Within GGA-PBEsol, IrFe2 [Cmcm] is found to have a plasma frequency of the majority-spin carriers of 4.2 eV, a Fermi-level DOS of majority-spin electrons of 0.46 per eV per atom, a λep for majority-spin carriers of 0.37, a λtr (majority spin) of 0.37, a minority-spin plasma energy of 3.0 eV and a N(EF) for minority spin of 0.62 per eV per atom. Within GGA-PBEsol, Pt5Pd2Co [I4/mmm] is found to have a plasma energy of the carriers of each spin of 2.4 eV, a N(EF) per spin of 0.81 per eV per atom, a λe-ph (spin-up and spin-down carriers, each) of 0.34 and a spin-resolved λtr (either spin channel) of 0.36. Within r²SCAN, InIr2Sc [P4/mmm] is found to have an intraband plasma frequency Ωp of 3.3 eV, a root-mean-square Fermi velocity of 0.60 ×10⁶ m/s, an Allen–Dynes logarithmically averaged phonon energy of 12 meV, an α²F(ω)/ω-weighted RMS phonon energy of 17 meV, an EPC constant λ × second moment of the phonon energy ⟨ω²⟩ of 30 meV² and a λ-weighted median phonon energy of 13 meV. CaCu5 [P6/mmm] was studied in r²SCAN, where its intraband plasma frequency Ωp equals 6.5 eV, its root-mean-square Fermi velocity equals 0.81 ×10⁶ m/s, its Allen–Dynes logarithmically averaged phonon energy equals 15 meV, its α²F(ω)/ω-weighted RMS phonon energy equals 18 meV, its EPC constant λ × second moment of the phonon energy ⟨ω²⟩ equals 67 meV² and its λ-weighted median phonon energy equals 14 meV. Within r²SCAN, Ti3ZrSb2P2 [P3m1] is found to have an intraband plasma frequency Ωp of 2.2 eV, a root-mean-square Fermi velocity of 0.32 ×10⁶ m/s, a spin-summed Fermi-level DOS of 0.33 per eV per atom, an EPC constant λ of 0.15, an electron–phonon transport coupling constant λtr of 0.17 and a phonon energy ħω where cumulative λtr(ω) reaches λtr/2 of 26 meV. InRhLa [P-62m] was studied in r²SCAN, where its intraband plasma frequency Ωp equals 3.2 eV, its root-mean-square Fermi velocity equals 0.35 ×10⁶ m/s, its spin-summed Fermi-level DOS equals 0.78 per eV per atom, its EPC constant λ equals 0.78, its electron–phonon transport coupling constant λtr equals 0.84 and its phonon energy ħω where cumulative λtr(ω) reaches λtr/2 equals 8.7 meV. Ir3TbB2 [P6/mmm] was studied in r²SCAN, where its intraband plasma frequency Ωp equals 4.4 eV, its root-mean-square Fermi velocity equals 0.58 ×10⁶ m/s, its Allen–Dynes logarithmically averaged phonon energy equals 9.8 meV, its α²F(ω)/ω-weighted RMS phonon energy equals 21 meV, its EPC constant λ × second moment of the phonon energy ⟨ω²⟩ equals 410 meV² and its λ-weighted median phonon energy equals 7.6 meV. Pd2Co2AsP [P4mm] was studied in r²SCAN, where its intraband plasma frequency Ωp equals 2.5 eV, its root-mean-square Fermi velocity equals 0.40 ×10⁶ m/s, its Allen–Dynes logarithmically averaged phonon energy equals 14 meV, its α²F(ω)/ω-weighted RMS phonon energy equals 20 meV, its EPC constant λ × second moment of the phonon energy ⟨ω²⟩ equals 62 meV² and its λ-weighted median phonon energy equals 14 meV.